Simulation summary

[r2SCAN+rVV10 with HSE06 band edges] C5H5AgClN3O3 (space group P21212), O vacancy, site 4c at 0.12 0.91 0.34, in equilibrium with the phases into which the crystal would decompose (remark: further charges may be stable; Its formation energy is below zero at every Fermi level, so either the crystal takes up this defect in bulk, or a competing phase that would limit it isn't listed): formation energy with Fermi level in mid gap = -0.80 eV
[r2SCAN meta-GGA] tetragonal ZrPdCuSi2 (space group I-4m2), dilute-limit Au incorporation (remark: it replaces Pd; with a chemical potential of -1.26 eV for the replaced atom): heat of solution from its element = 0.06 eV
[r2SCAN with HSE06 band edges] tetragonal Ag2GaAlS4 (space group I-4), chromium replacing gallium (Cr_Ga), under the most favorable growth conditions for the defect: formation energy with Fermi level in mid gap = 1.22 eV
[r2SCAN with HSE06 band edges] orthorhombic calcium pyroantimonate (space group Imma), antimony interstitial (Sb_i) (remark: further charges may be stable): emission width at 300 K (electron capture at charge +5) = 0.66 eV
[r2SCAN with HSE06 band edges] moganite (silicon(IV) oxide) (remark: only lower bounds): p type limit above valence band = 0.26 eV
[r2SCAN with HSE06 band edges] monoclinic Hf3O3N2 (space group Cm), manganese replacing hafnium (Mn_Hf), Wyckoff site 2a, x = 0.05, y = 0, z = 0.68: unpaired electrons (charge +3) = 0.00, unpaired electrons (charge +2) = 1, unpaired electrons (charge +1) = 2, unpaired electrons (charge 0) = 3, unpaired electrons (charge -1) = 4, unpaired electrons (charge -2) = 5
[HSE06 hybrid DFT] monoclinic zirconium(IV) oxide (space group P21/c), vacancy–tantalum complex (V_Zr–Ta_Zr): metastable transition level above valence band (-1/-2) = 2.16 eV, metastable transition level below conduction band (-1/-2) = 3.05 eV, metastable transition level above valence band (-2/-3) = 1.47 eV, metastable transition level below conduction band (-2/-3) = 3.73 eV
[r2SCAN meta-GGA] CuV2O6 (space group P-1): energy above hull = 0.0 meV/atom, cohesive energy = 5.49 eV/atom, density = 3.93 g/cm³
[PBE0] alpha-Al2O3 (space group R-3c), Cl on O's site next to Zn on Al's site: binding energy (positive if they attract) (Cl_O(+1) + Zn_Al(+1) → Cl_O–Zn_Al(+2)) = 0.80 eV, binding energy (positive if they attract) (Cl_O(+1) + Zn_Al(0) → Cl_O–Zn_Al(+1)) = 0.81 eV, binding energy (positive if they attract) (Cl_O(+1) + Zn_Al(-1) → Cl_O–Zn_Al(0)) = 1.02 eV
[r2SCAN meta-GGA] (10-1) monoclinic Cs2RbFe(CN)6 surface (space group P21/c), N-terminated, with C, N and N beneath, from the bulk band edges: electron affinity = 5.87 eV
[r2SCAN meta-GGA] Ti4GeSi7 (space group I212121), dilute Ru solute (remark: it replaces Ti; with a chemical potential of -1.54 eV for the replaced atom): heat of solution from its element = -1.04 eV
[r2SCAN+rVV10 with HSE06 band edges] trigonal Tb2SiCl2 (space group P-3m1), terbium vacancy (V_Tb): unpaired electrons outside 4f shells (charge +3) = 0.00, unpaired electrons outside 4f shells (charge +2) = 1, unpaired electrons outside 4f shells (charge +1) = 0.00
[r2SCAN meta-GGA] (10-10) hexagonal Y5Pt3 surface (space group P63/mcm), YPt-terminated, with Y beneath and, on the other side, Y-terminated, with Y and Pt beneath: mean surface energy = 1.18 J/m², mean tensile surface stress averaged over directions = 0.8 N/m
[r2SCAN meta-GGA] (10-1) monoclinic AgMn(PO4)2 surface (space group C2/m), O-terminated, with O and 2 O beneath: outer atoms move out from slab middle (O) = -0.30 Å
[HSE06 hybrid DFT] ZnTe (space group F-43m), vacancy of Te next to a vacancy of Te (remark: v_Te–v_Te can rearrange into a lower defect): metastable transition level above valence band (+4/+3) = 0.43 eV, metastable transition level below conduction band (+4/+3) = 1.81 eV, metastable transition level above valence band (+2/+1) = 1.46 eV, metastable transition level below conduction band (+2/+1) = 0.78 eV, metastable transition level above valence band (+1/0) = 0.65 eV, metastable transition level below conduction band (+1/0) = 1.58 eV
[HSE06 hybrid DFT] (11-1) monoclinic BaGe2F6 surface (space group C2/c), F-terminated, with Ge (out of GeF), F (out of GeF), F and Ge beneath, from the bulk band edges: ionization potential = 7.48 eV
[r2SCAN meta-GGA] (010) orthorhombic barium monouranate surface (space group Pbcm), Ba-terminated, with 2 O beneath, from the bulk band edges: electron affinity = 1.73 eV
[HSE06 hybrid DFT] gallium sesquioxide, V_Ga-mediated Ge_Ga diffusion, β-phase, charge state -2 (remark: this method missed its lab check): migration barrier (along [0 1 0]) = 3.01 eV
[r2SCAN+rVV10] TlHgAsS3 (space group Cmce), (001) surface, ending in Tl over AsS2: tensile surface stress averaged over directions = 0.0 N/m
[r2SCAN+U] (100) monoclinic AgMo3O6(PO4)2 surface (space group P21/m), Ag-terminated, with O beneath: filled surface states above valence top = 0.15 eV, tensile surface stress averaged over directions = -0.2 N/m
[r2SCAN+rVV10] (001) tetragonal Cu2GaAlTe4 surface (space group I-4), terminated by Cu (out of CuGa), with 2 Te beneath: work function = 5.58 eV
[r2SCAN with HSE06 band edges] monoclinic Cu2CdGeSe2S2 (space group C2), nitrogen replacing sulfur (N_S), under the most favorable growth conditions for the defect: formation energy with Fermi level in mid gap = 2.56 eV
[r2SCAN with HSE06 band edges] topaz-type Al2GeO4F2, fluorine vacancy (V_F) (remark: further charges may be stable): unpaired electrons (charge +1) = 0.00, unpaired electrons (charge 0) = 1, unpaired electrons (charge -1) = 0.00
[HSE06 hybrid DFT] orthorhombic disilicon dinitride oxide (space group Cmc21), boron–aluminum complex (B_Si–Al_Si): binding energy (positive if they attract) (Fermi level at the valence band's top) = 0.33 eV, binding energy (positive if they attract) (Fermi level at mid-gap) = -0.64 eV, binding energy (positive if they attract) (Fermi level at the conduction band's bottom) = -0.64 eV, binding energy (positive if they attract) (between neutral defects) = 0.59 eV